- zinc-blende GaAs (space group F-43m), interstitial N: HSE shortest N–As bond length, q = +1 1.75 Å, shortest N–As bond length, q = 0 1.78 Å, shortest N–As bond length, q = -1 1.83 Å